Calculated properties

At the optB86b-vdW level, TlGaF6 [P312, #149] shows a net magnetization of 0.00 μ_B/atom.

According to r2SCAN+rVV10, Bi2NF3 [P-4m2] has a net magnetization of 0.00 μ_B/atom.

At the r2SCAN level, Ca2YAcNi8 [R3m, #160] shows a net magnetization of 0.05 μ_B/atom.

At the r2SCAN level, PbSi2O6 [P-31m] shows a net magnetization of 0.00 μ_B/atom.

At the r2SCAN level, SrTi6Rh4 [P4/nmm] shows a net magnetization of 0.00 μ_B/atom.

According to vdW-DF-cx, Zn2TeSe [P-4m2, #115] has a net magnetization of 0.00 μ_B/atom.

At the r2SCAN+rVV10 level, 2H delafossite CuGaO2 shows a net magnetization of 0.00 μ_B/atom.

According to r2SCAN, Ta6Nb2Hg3C4 [P-3m1, #164] has a net magnetization of 0.00 μ_B/atom.

At the r2SCAN+rVV10 level, Ba3InN [Pm-3m, #221] shows a net magnetization of 0.00 μ_B/atom.

According to r2SCAN+rVV10, CuMo2N3 [P-6m2] has a net magnetization of 0.00 μ_B/atom.

According to optB86b-vdW, alpha-PbO2 has a net magnetization of 0.00 μ_B/atom.

According to HSE06+D3, rhombohedral CuI [R-3m] has a net magnetization of 0.00 μ_B/atom.